Crystal  Symmetry  System  Method  Result  observed
BaPd₂Zn₃  Cmcm  -  r2SCAN  ρ_calc 7.57 g/cm³; decomposition energy (negative if stable) 18 meV/atom; cohesive energy (E_coh) 2.95 eV per atom; total density of states (TDOS) at EF 0.32 per eV per atom  -
KAlS₂  I-42d  -  r2SCAN+rVV10  ρ_calc 2.21 g/cm³; decomposition energy (negative if stable) 55 meV/atom; cohesive energy (E_coh) 4.18 eV per atom  -
Nb2NiOs5  I4/mmm  -  r2SCAN  ρ_calc 17.13 g/cm³; cohesive energy (E_coh) 7.36 eV per atom; total density of states (TDOS) at EF 0.83 per eV per atom  -
K₂LaNbO₅  P4/nmm  -  r2SCAN  ρ_calc 4.18 g/cm³; cohesive energy (E_coh) 5.79 eV per atom  -
KPt₂Au₃  P6/mmm  -  r2SCAN  ρ_calc 13.73 g/cm³; decomposition energy (negative if stable) 102 meV/atom; cohesive energy (E_coh) 3.85 eV per atom; total density of states (TDOS) at EF 0.43 per eV per atom  -
Li2SrSiS4  I-42m  -  r2SCAN  ρ_calc 2.61 g/cm³; decomposition energy (negative if stable) -25 meV/atom; cohesive energy (E_coh) 4.26 eV per atom  density 2.661 g/cm³ (tetragonal, X-ray density)
ScCr₂B₄  Immm  treated as non-magnetic  r2SCAN  ρ_calc 5.15 g/cm³; cohesive energy (E_coh) 5.63 eV per atom; total density of states (TDOS) at EF 0.325 per eV per atom  -
Ag₂O₃  Fdd2  -  r2SCAN+rVV10  ρ_calc 7.16 g/cm³; decomposition energy (negative if stable) 76 meV/atom; cohesive energy (E_coh) 3.07 eV per atom  density 7.084 g/cm³
NaCaBiCl6  Imm2  -  r2SCAN+rVV10  ρ_calc 3.58 g/cm³; cohesive energy (E_coh) 3.43 eV per atom  -
Cs₂Te  Fm-3m  -  r2SCAN  ρ_calc 3.63 g/cm³; decomposition energy (negative if stable) -167 meV/atom; cohesive energy (E_coh) 2.45 eV per atom  Cs2Te (Pnma): density 4.3 g/cm³ (pycnometric)
ZnAs₂  I4₁22  -  r2SCAN+rVV10  ρ_calc 5.65 g/cm³; decomposition energy (negative if stable) 66 meV/atom; cohesive energy (E_coh) 2.74 eV per atom  ZnAs2 (monoclinic, P21/c): density 4.94 g/cm³
MgCr₂HfN₄  P2/m  -  r2SCAN  ρ_calc 7.64 g/cm³; decomposition energy (negative if stable) 7 meV/atom; cohesive energy (E_coh) 5.54 eV per atom  -